Simulation summary

## YbU(PO4)2 (C2)
r2SCAN+U results
net moment: 0.00 μB/atom